Calculated properties

- clean Si(100)-p(2×2) with buckled dimers, intact adsorbed MoO2Cl2, surface coverage 0.85 nm⁻²: r2SCAN on r2SCAN+rVV10 geometries (remark: at best metastable, as a reacted form is lower) shift of the vacuum level by the adsorbate (relative to the adsorbate-free surface) -0.02 eV
- hydroxylated monoclinic HfO2(-111) slab carrying 2.3 terminal OH groups, 2.3 bridging OH groups and 2.3 H2O molecules per square nanometer of surface, reacted acetylacetone (enol) (split into C5H7O2 (on Hf) and H (on O)), surface coverage 0.76 nm⁻²: r2SCAN on r2SCAN+rVV10 geometries (remark: other products may be lower) shift of the vacuum level by the adsorbate (relative to the adsorbate-free surface) -0.52 eV
- bare anatase TiO2(101), intact adsorbed ClF3, coverage 0.86 per nm²: r2SCAN on r2SCAN+rVV10 geometries (remark: at best metastable, as a reacted form is lower) shift of the vacuum level by the adsorbate (relative to the adsorbate-free surface) 0.31 eV
- hydroxylated wurtzite ZnO(0001), with 5.6 bridging OH per nm², reacted SiH2I2 (split into SiH2 (on O) and 2 × I (on Zn)), coverage 0.92 per nm²: r2SCAN on r2SCAN+rVV10 geometries (remark: the slab has an unscreened polarization field; other products may be lower) shift of the vacuum level by the adsorbate (relative to the adsorbate-free surface) 1.86 eV
- β-Si3N4 (0001) surface without adsorbates, reacted SiHCl3 (split into Cl2HSi (on N and Si) and Cl (on Si)), surface coverage 0.67 nm⁻²: r2SCAN on r2SCAN+rVV10 geometries (remark: the surface is metastable, as it has a lower form; other products may be lower) shift of the vacuum level by the adsorbate (relative to the adsorbate-free surface) -0.26 eV
- hydroxylated (1-102)-oriented α-Al2O3 slab with 4.1 singly coordinated and 4.1 bridging OH groups per nm², reacted HCl (split into Cl (on Al) and H (on O)), surface coverage 0.82 nm⁻²: r2SCAN on r2SCAN+rVV10 geometries (remark: other products may be lower) shift of the vacuum level by the adsorbate (relative to the adsorbate-free surface) 0.13 eV
- hydroxylated β-Ga2O3(010), with 5.8 terminal OH and 5.8 bridging OH per nm², adsorbed product of the step O-H* + Ti(NMe2)4 → O-Ti(NMe2)3* + HNMe2, coverage 0.73 per nm²: r2SCAN on r2SCAN+rVV10 geometries (remark: the product may have lower forms) shift of the vacuum level by the adsorbate (relative to the adsorbate-free surface) -0.52 eV
- (101)-oriented α-cristobalite SiO2 with surface concentrations of 2.4 × 10¹⁴ OSi(CH3)3/cm² and 2.4 × 10¹⁴ OH/cm², intact adsorbed SiPh(OMe)3, surface coverage 0.61 nm⁻²: r2SCAN on r2SCAN+rVV10 geometries (remark: one of several forms of this termination) shift of the vacuum level by the adsorbate (relative to the adsorbate-free surface) -0.37 eV
- amorphous InGaZnO4 with a surface OH density of 6.9 nm⁻², adsorbed product of the step O-H* + O-SiCl3* → (O)2SiCl2* + HCl (earlier: SiCl4 binds at O-H and loses Cl as HCl), surface coverage 0.86 nm⁻²: r2SCAN on r2SCAN+rVV10 geometries (remark: one small patch, and a learned potential made the glass; the surface is metastable, as it has a lower form; the product may have lower forms) shift of the vacuum level by the adsorbate (relative to the adsorbate-free surface) 0.37 eV
- bare In0.5Ga0.5As(110), intact adsorbed aniline, coverage 0.69 per nm²: r2SCAN on r2SCAN+rVV10 geometries (remark: the alloy is an ordered stand-in) shift of the vacuum level by the adsorbate (relative to the adsorbate-free surface) -0.72 eV